Calculated properties

* AgRhS$_{2}$ (silver rhodium sulfide) (space group No. 160): DFT-PBEsol bulk modulus B 108 GPa
* TiWAl (space group I4mm): SevenNet-l3i5 (machine-learned potential) (remark: doubtful: it relaxed to a cell whose proportions differ from the given one's by over 8%) bulk modulus B 146 GPa
* SiGe$_{2}$P$_{3}$ (space group No. 2): rVV10 bulk modulus B 41 GPa
* Sc$_{3}$ZrSn$_{2}$ intermetallic (space group No. 115): PET-OMAD-S (machine-learned potential) bulk modulus B 73 GPa
* InAsO$_{2}$ (space group No. 166): DFT-PBEsol bulk modulus B 131 GPa
* ordered InP$_{0.25}$As$_{0.5}$Sb$_{0.25}$ (space group No. 111): PET-OMAD-S (machine-learned potential) bulk modulus B 52 GPa
* AuInSb (space group P4/nmm): DFT-PBEsol bulk modulus B 79 GPa
* CdCaTe$_{2}$ (cadmium calcium telluride) (space group No. 123): DFT-PBEsol bulk modulus B 46 GPa
* Zr$_{3}$RhGa$_{3}$Ge$_{2}$ (zirconium rhodium gallium germanide) (space group No. 189): PET-MAD-S 1.6 (machine-learned potential) bulk modulus B 132 GPa
* AlB3P2Sb2 (space group Cmm2): DFT-PBEsol bulk modulus B 104 GPa
* Hf2VAu (space group P4/mmm): SevenNet-0 (machine-learned potential) bulk modulus B 144 GPa
* Ti4Ga3 (space group P6/mmm): DFT-PBEsol bulk modulus B 131 GPa
* Sc2O2Se (space group P-3m1): GAM bulk modulus B 115 GPa
* Nb$_{3}$VNi$_{4}$ intermetallic (space group No. 107): PET-OMat-S (machine-learned potential) bulk modulus B 181 GPa
* Cd$_{4}$SrO$_{5}$ (cadmium strontium oxide) (space group No. 87): WC bulk modulus B 139 GPa
* Hf$_{2}$NbZn intermetallic (space group No. 123): PET-OMAD-S (machine-learned potential) bulk modulus B 109 GPa